First-principles data

Compound	Symmetry	System	Theory	Incompressibility [GPa]	measured
AgCrHf<sub>2</sub>	P4/mmm	-	DFT (PBEsol)	137	-
Heusler TiCo2Al	Fm-3m	-	rVV10	181	-
LaCsO<sub>2</sub>	R-3m	-	MACE-MPA-0 (machine-learned potential)	59	-
AuHf<sub>3</sub>N	Pm-3m	-	rVV10	170	-
AlZnNi<sub>4</sub>Zr<sub>2</sub>	P-3m1	-	hybrid DFT (HSE06)	156	-
Al<sub>2</sub>Ta<sub>5</sub>W	P-4m2	-	PET-OMat-S (machine-learned potential)	189	-
Ga<sub>2</sub>Ir<sub>2</sub>La	P4/nmm	-	DFT (PBEsol)	148	-
Ga<sub>3</sub>Co<sub>4</sub>Nb	I4/mmm	-	PET-OMat-S (machine-learned potential)	164	-
Sn<sub>2</sub>Cu<sub>2</sub>Ca	C2/m	-	DFT (PBEsol)	70	-
tungsten oxytetrachloride	I4	-	r2SCAN+rVV10	17	-
ScHI<sub>2</sub>	R3m	-	r2SCAN+D3(BJ)	29	-
Ag<sub>3</sub>SeH	Pm-3m	-	PET-MAD-S 1.6 (machine-learned potential)	84	-
Cd<sub>2</sub>Ba	P6/mmm	-	DFT (PBEsol)	25	-
Au<sub>3</sub>Co<sub>3</sub>Mn<sub>2</sub>	Pmmm	on the lattice of Mn2Pd3Au3	DFT (PBEsol)	88	-
PtTaSi	F-43m	-	DFT (r2SCAN)	202	-
In<sub>4</sub>NP<sub>2</sub>As	Pm	-	PET-OMAD-S (machine-learned potential)	70	-
tantalum carbide	P6<sub>3</sub>/mmc	started as wurtzite	PET-MAD-S 1.6 (machine-learned potential)	243	TaC (Fm-3m): bulk modulus 330 GPa (298 K, isothermal)
Ni<sub>7</sub>FeB<sub>4</sub>	Cmm2	-	DFT (PBEsol)	275	-
RaP<sub>2</sub>O<sub>6</sub>	P-31m	-	DFT (r2SCAN)	147	-
Sr<sub>2</sub>Mg<sub>2</sub>SiSn	P2<sub>1</sub>/m	-	PET-OMAD-S (machine-learned potential)	38	-
AlBa<sub>2</sub>SbO<sub>6</sub>	Fm-3m	-	DFT (PBEsol)	162	-
CuNiRh<sub>6</sub>	C2/m	-	MACE-MPA-0 (machine-learned potential)	242	-
Pd<sub>3</sub>SrGe	Imma	-	PET-OMat-S (machine-learned potential)	76	-
Al<sub>6</sub>Cu<sub>2</sub>CoIr	P3m1	-	PET-OMat-S (machine-learned potential)	125	-
Mg<sub>3</sub>HgS<sub>2</sub>Te<sub>2</sub>	R3m	-	MACE-MPA-0 (machine-learned potential)	42	-
ScInSe<sub>2</sub>	P4/mmm	-	optPBE-vdW	54	-
Al<sub>6</sub>Ru<sub>5</sub>	Immm	-	DFT (PBEsol)	184	-
PoCl<sub>2</sub>	P4/mmm	started as Pmmm	DFT (LDA)	53	-
ZnHf	P4/nmm	-	DFT (PBEsol)	113	-
Al<sub>2</sub>AgSe<sub>4</sub>	P-42m	on the lattice of AgAl2Te4	DFT (r2SCAN)	12	-
Ag2S3	Fdd2	-	DFT (PBEsol)	25	-
ZnNiCo<sub>2</sub>Zr<sub>4</sub>	R-3m	-	DFT (PBEsol)	147	-